Calculated properties

Calculations on monoclinic Tl$_2$SnSeS$_2$ [No. 12] with r2SCAN yield an enthalpy of formation of -0.49 eV/atom.
Calculations on ZnInPS [R3m] with r2SCAN yield an enthalpy of formation of -0.61 eV/atom.
With r2SCAN+U, we obtain for double perovskite MoCoBa2O6 an enthalpy of formation of -2.50 eV/atom.
Calculations on ZnAlAsS [R3m] with r2SCAN+rVV10 yield an enthalpy of formation of -0.79 eV/atom.
With r2SCAN, we obtain for trigonal Ti$_2$TaO$_6$ [No. 162] an enthalpy of formation of -3.19 eV/atom.
With r2SCAN, we obtain for hexagonal Sc$_2$AgSe [No. 194] an enthalpy of formation of -0.92 eV/atom.
With HSE06+D3, we obtain for monoclinic zinc phosphorus trisulfide (Zn$_2$P$_2$S$_6$) [No. 12] an enthalpy of formation of -0.53 eV/atom.
Calculations on natisite-type lithium titanium silicate with r2SCAN yield an enthalpy of formation of -2.95 eV/atom.
As measured, CdTiO3 (phase not stated) has a formation enthalpy of -1231 kJ/mol (298 K). With r2SCAN, we obtain for orthorhombic cadmium titanate (CdTiO$_3$) [No. 33] an enthalpy of formation of -2.52 eV/atom.
Calculations on Sr24TaV15O64 [R3m] with r2SCAN yield an enthalpy of formation of -3.13 eV/atom.
Calculations on La6CoSn2 [Amm2] with r2SCAN yield an enthalpy of formation of -0.49 eV/atom.
Calculations on tetragonal Ta$_5$C$_4$ [No. 87] with r2SCAN yield an enthalpy of formation of -0.69 eV/atom.
With r2SCAN, we obtain for orthorhombic Gd$_2$Te$_5$ [No. 63] an enthalpy of formation of -1.20 eV/atom.
Measurements on CrSi (P213) find a formation enthalpy of -53.3 kJ/mol (298 K, Knudsen effusion mass spectrometry). With r2SCAN, we obtain for FeSi-type chromium monosilicide (spin polarization neglected) an enthalpy of formation of -0.12 eV/atom.
Calculations on cubic TiNb$_3$N$_4$ [No. 221] with r2SCAN yield an enthalpy of formation of -1.31 eV/atom.
Calculations on tetragonal Mn$_3$Ga$_2$Al$_2$ [No. 123] with r2SCAN yield an enthalpy of formation of -0.25 eV/atom.
Calculations on Ag2HgSnTe2S2 [P1] with r2SCAN+rVV10 yield an enthalpy of formation of -0.21 eV/atom.
Calculations on Cd3PCl3 [P-3m1] with r2SCAN+rVV10 yield an enthalpy of formation of -0.97 eV/atom.
With r2SCAN+rVV10, we obtain for LiCd2InS4 [Cm] an enthalpy of formation of -0.94 eV/atom.
With r2SCAN, we obtain for cubic potassium thioantimonate (K$_3$SbS$_4$) [No. 217] an enthalpy of formation of -1.07 eV/atom.
Calculations on orthorhombic TiTa$_6$W$_5$ [No. 71] with r2SCAN+rVV10 yield an enthalpy of formation of -0.08 eV/atom.
With r2SCAN, we obtain for orthorhombic NaHgAsO$_4$ [No. 63] an enthalpy of formation of -1.29 eV/atom.
With r2SCAN+U, we obtain for Ac3CoO6 [Cmc21] an enthalpy of formation of -3.10 eV/atom.
With r2SCAN, we obtain for monoclinic Sc$_5$Se$_6$ [No. 12] an enthalpy of formation of -1.92 eV/atom.